DFT (LDA) predicts that Cd5Se2Te4Zn (Cm, monoclinic) has a hole mass (harmonic mean over directions) of 0.110 m_e.
TASK predicts that ordered ZnSe0.125Te0.875 (P3m1, trigonal) has a hole mass (harmonic mean over directions) of 0.344 m_e.